Calculated properties

splitting of adsorbed SiHN(C(CH$_3$)(NCH$_3$))(CH$_3$) into surface-bound SiH and N,N'-dimethylacetamidinate fragments on the (10$\bar{1}$1) face of ruthenium, Me-amd: N,N'-dimethylacetamidinate by r²SCAN+rVV10//rev-vdW-DF2 (remark: the same calculation in rev-vdW-DF2 missed its lab check) -> barrier height from the adsorbed reactant to the transition state 0.38 eV